Task: estimate the r²SCAN result for Si on Ge's site next to Y on Ge's site in alpha-quartz GeO2 in P3121 (charge -1) (remark: such values missed their lab check).
Answer: initial-state O 1s binding-energy shift from the perfect crystal (one atom 0.8 Å from the defect's centre) -2.49 eV, initial-state O 1s binding-energy shift from the perfect crystal (one atom 2.3 Å from the defect's centre) -0.85 eV, initial-state O 1s binding-energy shift from the perfect crystal (one atom 2.5 Å from the defect's centre) -2.13 eV, initial-state O 1s binding-energy shift from the perfect crystal (one atom 2.7 Å from the defect's centre) -0.92 eV, initial-state O 1s binding-energy shift from the perfect crystal (one atom 3.0 Å from the defect's centre) -0.84 eV and initial-state O 1s binding-energy shift from the perfect crystal (one atom 3.3 Å from the defect's centre) -2.10 eV

Q: What does r²SCAN give for Sr on La's site next to Sr on La's site in rhombohedral LaAlO3 in R-3c (charge 0) (remark: such values missed their lab check)?
A: The initial-state O 1s binding-energy shift from the perfect crystal (mean over 2 atoms 3.3 Å from the defect's centre, the lower in value of 2 sorts there) is -0.14 eV, the initial-state O 1s binding-energy shift from the perfect crystal (one atom 3.3 Å from the defect's centre, the higher in value of 2 sorts there) is -0.05 eV, the initial-state O 1s binding-energy shift from the perfect crystal (mean over 2 atoms 4.2 Å from the defect's centre, the 3rd highest in value of 3 sorts there) is -0.18 eV, the initial-state O 1s binding-energy shift from the perfect crystal (one atom 4.2 Å from the defect's centre, the 2nd highest in value of 3 sorts there) is -0.08 eV, the initial-state O 1s binding-energy shift from the perfect crystal (one atom 4.2 Å from the defect's centre, the highest in value of 3 sorts there) is 0.12 eV and the initial-state O 1s binding-energy shift from the perfect crystal (one atom 4.3 Å from the defect's centre) is -0.09 eV.

Q: What does r²SCAN give for C on O's site next to La on Zr's site in HfZrO4 in Pc (polar orthorhombic phase, Hf and Zr in alternate (001) planes, charge +1, on the O site with 2 Hf at 2.13 to 2.25 Å and 2 Zr at 2.13 to 2.26 Å) (remark: such values missed their lab check)?
A: The initial-state O 1s binding-energy shift from the perfect crystal (one atom 5.0 Å from the defect's centre) is 0.39 eV.

Task: estimate the r²SCAN result for the C_Al–Y_Al complex in α-alumina (defect charge of +1) (remark: such values missed their lab check).
Answer: initial-state O 1s binding-energy shift from the perfect crystal (one atom 4.1 Å from the defect's centre) 0.53 eV

Q: What does r²SCAN give for Cl on O's site next to Li on Ga's site in beta-Ga2O3 in C2/m (charge -1, on the Ga site with 4 O at 1.84 to 1.87 Å and the O site with 3 Ga at 1.84 to 1.94 Å) (remark: such values missed their lab check)?
A: The initial-state O 1s binding-energy shift from the perfect crystal (mean over 2 atoms 4.0 Å from the defect's centre) is -0.15 eV.

Task: estimate the r²SCAN result for the Mg_Hf–Sc_Hf complex in baddeleyite-type hafnium oxide (defect charge of -1) (remark: such values missed their lab check).
Answer: initial-state O 1s binding-energy shift from the perfect crystal (one atom 3.0 Å from the defect's centre, the higher in value of 2 sorts there) -0.22 eV, initial-state O 1s binding-energy shift from the perfect crystal (one atom 3.1 Å from the defect's centre, the lower in value of 2 sorts there) -0.35 eV, initial-state O 1s binding-energy shift from the perfect crystal (one atom 3.1 Å from the defect's centre, the higher in value of 2 sorts there) 2.19 eV, initial-state O 1s binding-energy shift from the perfect crystal (one atom 3.2 Å from the defect's centre) -0.63 eV, initial-state O 1s binding-energy shift from the perfect crystal (one atom 3.8 Å from the defect's centre) -0.25 eV and initial-state O 1s binding-energy shift from the perfect crystal (one atom 3.9 Å from the defect's centre) -0.46 eV

Q: What does r²SCAN give for the C_O–Zn_In complex in bixbyite indium oxide (charge state +3, at the In site coordinated by 6 O at 2.13–2.23 Å) (remark: such values missed their lab check)?
A: The initial-state O 1s binding-energy shift from the perfect crystal (one atom 3.5 Å from the defect's centre) is 1.53 eV and the initial-state O 1s binding-energy shift from the perfect crystal (one atom 4.1 Å from the defect's centre) is 0.77 eV.

Task: estimate the r²SCAN result for the Al_Zn–Cu_Zn complex in zinc oxide (defect charge of 0) (remark: such values missed their lab check).
Answer: initial-state O 1s binding-energy shift from the perfect crystal (one atom 1.2 Å from the defect's centre) -0.35 eV, initial-state O 1s binding-energy shift from the perfect crystal (one atom 2.4 Å from the defect's centre) -0.16 eV, initial-state O 1s binding-energy shift from the perfect crystal (one atom 2.5 Å from the defect's centre, the lower in value of 2 sorts there) -0.49 eV, initial-state O 1s binding-energy shift from the perfect crystal (one atom 2.5 Å from the defect's centre, the higher in value of 2 sorts there) 0.37 eV, initial-state O 1s binding-energy shift from the perfect crystal (one atom 2.6 Å from the defect's centre) 0.33 eV and initial-state O 1s binding-energy shift from the perfect crystal (one atom 3.4 Å from the defect's centre, the lower in value of 2 sorts there) -0.19 eV

Task: estimate the r²SCAN result for the B_Be–F_O complex in wurtzite beryllium oxide (defect charge of 0) (remark: such values missed their lab check).
Answer: initial-state O 1s binding-energy shift from the perfect crystal (one atom 1.5 Å from the defect's centre) -0.32 eV, initial-state O 1s binding-energy shift from the perfect crystal (one atom 1.8 Å from the defect's centre) 0.34 eV, initial-state O 1s binding-energy shift from the perfect crystal (one atom 1.9 Å from the defect's centre) 0.51 eV, initial-state O 1s binding-energy shift from the perfect crystal (mean over 2 atoms 3.4 Å from the defect's centre) 0.20 eV, initial-state O 1s binding-energy shift from the perfect crystal (mean over 2 atoms 3.7 Å from the defect's centre) 0.16 eV and initial-state O 1s binding-energy shift from the perfect crystal (one atom 3.9 Å from the defect's centre) -0.57 eV

Q: What does r²SCAN give for the In_Sn–Y_Sn complex in alpha-tin monoxide in P4/nmm, #129 (defect charge of 0) (remark: such values missed their lab check)?
A: The initial-state O 1s binding-energy shift from the perfect crystal (mean over 2 atoms 2.8 Å from the defect's centre) is -0.08 eV, the initial-state O 1s binding-energy shift from the perfect crystal (mean over 2 atoms 3.0 Å from the defect's centre) is -0.23 eV, the initial-state O 1s binding-energy shift from the perfect crystal (mean over 2 atoms 3.8 Å from the defect's centre) is -0.11 eV and the initial-state O 1s binding-energy shift from the perfect crystal (mean over 2 atoms 3.9 Å from the defect's centre) is -0.13 eV.

Task: estimate the r²SCAN result for the S_O–Zr_Si complex in α-quartz silica (defect charge of +2) (remark: such values missed their lab check).
Answer: initial-state O 1s binding-energy shift from the perfect crystal (one atom 1.5 Å from the defect's centre) 4.03 eV, initial-state O 1s binding-energy shift from the perfect crystal (one atom 2.2 Å from the defect's centre, the lower in value of 2 sorts there) 1.64 eV, initial-state O 1s binding-energy shift from the perfect crystal (one atom 2.2 Å from the defect's centre, the higher in value of 2 sorts there) 1.80 eV, initial-state Si 2p binding-energy shift from the perfect crystal (one atom 2.9 Å from the defect's centre) 1.40 eV, initial-state Si 2p binding-energy shift from the perfect crystal (one atom 3.1 Å from the defect's centre) 2.51 eV and initial-state Si 2p binding-energy shift from the perfect crystal (one atom 3.4 Å from the defect's centre) 1.36 eV

Q: What does r²SCAN give for the Ge_Zr–Nb_Zr complex in monoclinic zirconia (defect charge of -1) (remark: such values missed their lab check)?
A: The initial-state O 1s binding-energy shift from the perfect crystal (one atom 4.3 Å from the defect's centre) is -0.64 eV and the initial-state O 1s binding-energy shift from the perfect crystal (one atom 4.7 Å from the defect's centre) is -0.32 eV.

Q: What does r²SCAN give for the Li_Mg–Sc_Mg complex in magnesium oxide (defect charge of 0) (remark: such values missed their lab check)?
A: The initial-state O 1s binding-energy shift from the perfect crystal (mean over 2 atoms 1.5 Å from the defect's centre) is 0.21 eV, the initial-state O 1s binding-energy shift from the perfect crystal (mean over 2 atoms 2.6 Å from the defect's centre, the lower in value of 2 sorts there) is -0.38 eV, the initial-state O 1s binding-energy shift from the perfect crystal (mean over 2 atoms 2.6 Å from the defect's centre, the higher in value of 2 sorts there) is 0.53 eV, the initial-state O 1s binding-energy shift from the perfect crystal (mean over 2 atoms 3.3 Å from the defect's centre) is -0.42 eV and the initial-state O 1s binding-energy shift from the perfect crystal (mean over 2 atoms 3.4 Å from the defect's centre) is 0.45 eV.